compound	symmetry	system	theory	remark	result
amorphous SiO2 with 4.1 OH per nm²	-	etch step (*O)3Si(OH) + HF(g) + H2O(g) → (*O)2SiF(OH) + *OH + H2O(g) (HF breaking the Si-O back bond, with H2O as the proton's relay), at a site where one Si atom starts bonded to O at 1.60, O at 1.63, O at 1.64, O at 1.64 Å, 1.45 nm² cell	ωB97M-V//r²SCAN+rVV10	r2SCAN+rVV10 missed its lab check on barriers; a better way to the gas may need less; a higher saddle may lie on the way; one patch of a glass that a learned potential made; one site of one small amorphous model; the surface is metastable, as it has a lower form	overall activation barrier including product desorption (maximum energy increase from any state to a subsequent one) 1.27 eV
amorphous In-Ga-Zn oxide (In:Ga:Zn = 2:1:3)	-	O atom (bonded to 1 In, 2 Ga and 1 Zn; 3.34 Å from the defect) at interstitial H (charge -1; as H on metal; nearest metals Zn at 1.7 Å, In at 1.9 Å, Zn at 2.9 Å, Zn at 3.4 Å and Ga at 3.5 Å)	HSE06 on r²SCAN geometries	such values missed their lab check; a learned potential made the glass; usually not the lowest form at this charge; includes a lasting rearrangement of the glass	¹⁷O C_Q 2.58 MHz
AlN(10-10) with a single OH on each outermost Al and a single H on each outermost N	-	recoil ejection of NH from the surface, single 10.84 eV recoil event, entire NH fragment knocked perpendicularly away from the surface, initially held by 3 N–Al bonds with its N atom 2.25 Å lower than the highest atom, lateral cell area 0.93 nm², 0 K	r²SCAN molecular dynamics	-	surface-normal KE of NH at 95.75 fs 0.15 eV; surface-normal KE of NH at 124.25 fs 0.38 eV; surface-normal KE of NH at 145.25 fs 0.43 eV
clean Si(111)-2×2 with adatoms	-	band of the Si-B stretch of BH2 bonded to Si (one mode per cell) at the reacting site after the step BH3(g) → BH2* + H* (at an adatom and the nearest rest atom (bare Si and bare Si)), 1.5 nm² cell	rev-vdW-DF2	not checked against measurements; the product may have lower forms	integrated IR absorption intensity per cell, polarised along the surface normal 1.4 km/mol
NH$_2$/NH-terminated β-Si$_3$N$_4$(0001) (6.0 NH$_2$ nm⁻², 6.0 NH nm⁻²)	-	band of the antisymmetric Si-C stretch of CH3 bonded to Si (mixed with the rock of CH3 bonded to Si; the lower in wavenumber of 2 such; one mode per cell) at the reacting site after the step N-H* + SiMe2(NMe2)2 → N-SiMe2(NMe2)* + HNMe2, lateral cell size 1.5 nm²	r²SCAN+rVV10	not checked against measurements; the product may have lower forms	integrated IR absorption intensity per cell, polarised along the surface normal 0.0 km/mol
near-interface Al vacancy in Al$_2$O$_3$/Al$_{0.25}$Ga$_{0.75}$N(0001)	-	d = 6.0 Å from interface 1 into Al$_{0.25}$Ga$_{0.75}$N, (0001) Ga-face of Al$_{0.25}$Ga$_{0.75}$N abutting Al$_2$O$_3$, NN: 4 N	hybrid DFT (HSE06)	one site in one model; this method missed its lab check	optical (vertical) defect level for charge -1 → -2, referenced to the valence band edge of Al$_{0.25}$Ga$_{0.75}$N 2.67 eV; relaxation energy after the vertical transition from charge -1 to -2 0.63 eV; optical (vertical) defect level for charge -2 → -1, referenced to the valence band edge of Al$_{0.25}$Ga$_{0.75}$N 1.47 eV; relaxation energy after the vertical transition from charge -2 to -1 0.57 eV; configuration coordinate displacement ΔQ for the -1/-2 transition 1.8 amu^½ Å
gaseous Mo(NtBu)Me2	-	name: (tert-butylimido)dimethylmolybdenum	binary-encounter-Bethe (BEB) theory on G0W0 levels//ωB97X-D3(BJ)	not checked against measurements	Maxwellian electron-impact ionization rate coefficient at T$_e$ = 2 eV 1.1e-15 m³/s; Maxwellian electron-impact ionization rate coefficient at T$_e$ = 3 eV 7.3e-15 m³/s; Maxwellian electron-impact ionization rate coefficient at T$_e$ = 5 eV 4.2e-14 m³/s; Maxwellian electron-impact ionization rate coefficient at T$_e$ = 10 eV 2e-13 m³/s
dissociation of adsorbed CH$_2$NH$_2$ into adsorbed CH$_2$NH and H on Ni/Si-terminated NiSi(010) (b < a < c setting)	-	-	rev-vdW-DF2	-	nitrogen-hydrogen distance in the activated complex (bond being broken) 1.55 angstrom; abs(ν$_{imag}$) at the TS, rigid slab 747 cm⁻¹; net adsorbate charge at the transition state from Bader analysis -1.13 e; ZPE correction to E$_a$,fwd -0.22 eV
the reaction IrO(chd)* → IrO* + chd* on Ir(111)	-	chd: 1,3-cyclohexadiene	harmonic transition-state theory on rev-vdW-DF2	this method missed its lab check on barriers; an adsorbate's ring lies on the surface, and has nearly left its metal	log10 k$_{fwd}$ (s⁻¹) at 200 °C -2.4; log10 k$_{fwd}$ (s⁻¹) at 300 °C 0.2; log10 k$_{fwd}$ (s⁻¹) at 400 °C 2.0
amorphous In-Zn oxide (In:Zn = 1:2)	-	O atom (bonded to 2 In and 2 Zn; 3.48 Å from the defect) at two interstitial H from a split H2 (charge 0; as one H on metal and a hydroxyl; the metals nearest to either H are Zn at 1.6 Å, Zn at 2.4 Å, Zn at 2.4 Å, Zn at 2.5 Å and In at 2.6 Å)	LAK on r²SCAN geometries	such values missed their lab check; a learned potential made the glass	¹⁷O C_Q 2.64 MHz
monoclinic HfO2	P21/c	Ba on Hf's site next to Zr on Hf's site, charge -1, spin 1/2, about C1 symmetry, nucleus: Zr with 7 O at 1.93 to 2.28 Å, part of the defect, 4.68 Å from the atom with the most spin	DD-PBE0 on HSE06 geometries	this charge is never the stable one; the isotropic part is numerically unsure by about 3 MHz; the isotropic part lacks core polarization	isotropic hyperfine parameter a for zirconium-91 0.14 MHz
C	Fd-3m	Ni on C's site, charge -1, spin 3/2, about Td symmetry, nucleus: Ni with 4 C at 1.77 Å, part of the defect and with the most spin	r²SCAN on HSE06 geometries	-	integrated spin magnetization in the atom's Voronoi volume 1.335 electrons
ordinary Si-Si bond near the interface between SiO$_2$ and Si(001) (model 2)	-	1.9 Å into the Si from interface 1, total charge 0, reaction: Si-Si + HCl → Si-Cl + H-Si	RPBE	one path at one site in one model; not checked against measurements	forward activation energy 0.75 eV; reverse barrier 1.26 eV; energy of reaction (final minus initial state) -0.51 eV
TiO$_2$-terminated (001) surface of tetragonal SrTiO$_3$, bare before adsorbing 14.9 HF per nm²	-	lateral cell area of 1.21 nm²	r²SCAN+rVV10	a rebuilt layer, which a real surface needn't reach	⟨q$_{Bader}$⟩ before modification, surface Sr sites taking up 1 added F 1.62 e; mean net atomic charge (Bader) after modification, surface Sr with 1 added F neighbors 1.63 e; mean Sr–O back-bond length before modification, for back bonds that stay intact, surface Sr bonded to 1 of the added F 2.692 angstrom; ⟨d(Sr–O)⟩ of the intact back bonds after modification for surface Sr bonded to 1 of the added F atoms 2.830 angstrom
V_N near the Si$_3$N$_4$/GaN interface on the polar faces of GaN	-	N-face (000-1) GaN/a-Si$_3$N$_4$ interface 2, site 3.7 Å into the Si$_3$N$_4$, bonded to 3 Si, E$_F$ = E$_{VBM}$ of GaN, μ from N$_2$ molecules	HISS	one site in one model; includes a wider rearrangement of the stack; not converged with the cell's size; not checked against measurements	formation energy of the +3 charge state -3.15 eV; formation energy of the +2 charge state -1.78 eV; formation energy of the -1 charge state 3.45 eV
monoclinic zirconia	-	Nb atom occupying a Zr lattice site neighboring a Cl atom occupying an O lattice site, charge -1, spin 1/2, on the O site with 3 Zr at a mean 2.09 Å, about C1 symmetry, nucleus: Zr with 7 O at 2.06 to 2.30 Å, 3.4 Å from the atom with the most spin	PBEsol on HSE06 geometries	-	integrated spin magnetization in the atom's Voronoi volume 0.006 electrons